PdGaCl6 in P-1 was studied in WC, where its near-Fermi-level density of states (DOS, window half-width ≈ 0.2 eV) equals 0.629 states/eV per atom.

AlBNSb in P3m1, #156 was studied in r²SCAN, where its near-Fermi-level density of states (DOS, window half-width ≈ 0.4 eV) equals 0.147 states/eV per atom.

Within MACE-MPA-0 (machine-learned potential), V2CrMo3Mn6 in I4mm, #107 (at 6 GPa) is found to have a V/N of 12.3 Å^3/atom.

Within optPBE-vdW, Mg2Hg2Zn3CdS8 in Pm, #6 is found to have an optical absorption threshold at 10 per micron of 2.805 eV, a 589 nm reflectivity of 21.09 %, a refractive index at 589 nm of 2.667, an extinction coefficient k at 589 nm of 0.268, a refractive index at 193 nm of 2.462 and an extinction coefficient k at 193 nm of 1.756.

C6H12N2PdS4 in P-1 (-3% biaxial strain in the (100) plane) was studied in rVV10, where its theoretical band gap equals 1.91 eV.

Cs2SnClBr5 in I4mm was studied in PBEsol (remark: doubtful), where its harmonic average of the effective mass of holes over crystal directions equals 1.088 m0.

C2H8Cl2N4Se2Zn in P-1, #2 was studied in HSE06+D3, where its theoretical density equals 2.307 g cm⁻³, its mean nearest-neighbour (NN) spacing equals 1.335 Å, its a-axis length equals 7.153 Å, its b lattice parameter equals 7.331 Å, its unit-cell edge length c equals 12.09 Å and its d_avg (Se site to first-shell neighbours) equals 1.882 Å.

CoNiAl2 in P21/m was studied in LDA, where its near-Fermi-level density of states (DOS, window half-width ≈ 0.2 eV) equals 0.660 states/eV per atom.